Simulation summary

- Ge4SeS3 [P-1], Ga on Ge's site, an ordered alloy, on the 2i site with 3 S neighbours at a mean 2.44 Å: HSE distance from the Ga atom to its nearest neighbour, S (charge +1) 2.28 Å, displacement of the Ga atom from the lattice site (charge +1) 0.35 Å, distance from the Ga atom to its nearest neighbour, S (charge 0) 2.40 Å, displacement of the Ga atom from the lattice site (charge 0) 0.12 Å, distance from the Ga atom to its nearest neighbour, S (charge -1) 2.60 Å, displacement of the Ga atom from the lattice site (charge -1) 0.22 Å
- Zn₄SeS₃ [P4̄3m], Ga-on-Zn substitution, an ordered alloy: DD-RSH-CAM distance from the Ga atom to its nearest neighbour, S (charge +1) 2.29 Å, displacement of the Ga atom from the lattice site (charge +1) 0.03 Å, distance from the Ga atom to its nearest neighbour, S (charge -1) 2.48 Å, displacement of the Ga atom from the lattice site (charge -1) 1.14 Å